Calculated properties

## MgMnCoPt (space group F-43m), on the lattice of MgMnRhPt
DFT-PBEsol results
mean density of states in a window of roughly ±0.2 eV centred on EF: 0.724 states/eV per atom
mean magnitude of the group velocity on the Fermi surface: 2.269 10⁵ m/s
spin polarization P close to the Fermi level: -4.50 %
shear modulus (VRH average): 50.39 GPa
E_VRH: 130.1 GPa
elastic tensor component C11: 137.0 GPa

## AuInSTe (space group R3m)
TASK results
calculated energy band gap: 0.00 eV

## barium aluminum niobium oxide BaAl2NbO6 (space group I-42m, #121), external pressure of 4 GPa
DFT-r2SCAN results
mean density of states in a window of roughly ±0.2 eV centred on EF: 0.429 states/eV per atom

## C14H12N2O4 (space group P-1, #2), external pressure of 3 GPa
PET-OMAD-S+D3(BJ) (machine-learned potential) results
wavenumber of the lowest-lying optical phonon at the Brillouin zone centre (negative if imaginary): 86.93 cm-1

## La-Au-In compound LaAu4In3 (space group P4/mmm, #123)
DFT-PBEsol results
mean density of states in a window of roughly ±0.2 eV centred on EF: 0.492 states/eV per atom

## gold chloride AuCl3 (space group P21/c, #14), +2.25% (001) biaxial strain
r²SCAN+rVV10 results
onset of the high-absorption region (α ≥ 10/μm): 1.883 eV
R at 589 nm: 28.05 %
real refractive index (589 nm): 2.835
imaginary part of the refractive index at 589 nm: 1.027
real refractive index (193 nm): 1.720
imaginary part of the refractive index at 193 nm: 0.485

## potassium silver gold sulfide K2AgAuS2 (space group C2/m, #12)
EV93 results
harmonic average of the effective mass of holes over crystal directions: 1.157 m₀

## Pt-Pd-Ni compound Pt4PdNi (space group Cmmm, #65)
DFT-PBEsol results
cell volume per atom: 14.5 A^3/atom

## Ge2Si (space group I4/mmm), started as I4/mmm
r²SCAN-L results
mean density of states in a window of roughly ±0.2 eV centred on EF: 0.432 states/eV per atom
mean magnitude of the group velocity on the Fermi surface: 11.05 10⁵ m/s

## La-Pt-In compound La2Pt2In (space group P4/mbm, #127)
DFT-r2SCAN results
remark: without LO-TO splitting
highest optical phonon frequency at Γ: 152 cm-1

## niobium molybdenum sulfide NbMo2S4 (space group C2/m, #12)
SCAN results
remark: doubtful: it includes the strain energy of another functional's geometry
enthalpy of formation: -0.85 eV/atom

## ordered GeSe0.5Te0.5, 2D slab, strained -1.5% along both in-plane axes
DFT (LDA) results
remark: doubtful
IP: 4.11 eV